An O atom (bonded to 2 In and 2 Zn at 2.00 to 2.18 Å) in amorphous InGaZnO4 (a-InGaZnO4) (defect-free, quenched sample 7) was studied in r2SCAN (remark: such values missed their lab check; a learned potential made the glass; the sign means little, as η is near 1), where its ¹⁷O quadrupole coupling C_Q (eQV_zz/h) equals 3.49 MHz and its quadrupolar asymmetry parameter η_Q equals 0.90.